First-principles data

Q: What does DFT (PBE) give for TaSbO5 (Pm)?
A: The average distance from the Sb site to its 6 nearest neighbors is 1.999 angstrom.